Calculated properties

α-Co, molybdenum-vacancy complex (Mo_Co–Vac_Co), in the lowest-energy configuration along its migration path | GGA-PBEsol | on-site magnetic moment of the solute: -0.6 Bohr magnetons | total magnetization change on defect formation: -7.1 Bohr magnetons